DFT results

r2SCAN gives a (101̄7)-oriented SrZr₂CN₂ surface (space group #166) a surface energy γ of 1.55 J/m^2.
HSE06 gives CuZnBeAlTe₄ (space group #82) a calculated minimum direct energy gap of 2.59 eV and a calculated Eg^SOC of 2.33 eV.